Calculated properties

According to r²SCAN+rVV10, PtCoO₂(0001) on top of rhombohedral Al₂O₃(112̄3), fit 2 has a smallest cross-interface atomic separation of 2.12 Å and an interfacial dipole shift of 1.78 eV. According to r²SCAN+rVV10 with HSE06 band edges, an InSe(0001) [P6₃/mmc]/InS(010) heterostructure, fit 2 has a valence band discontinuity ΔE_v (positive if higher in InSe) of 1.10 eV and a conduction band discontinuity ΔE_c (positive if higher in InSe) of 0.336 eV.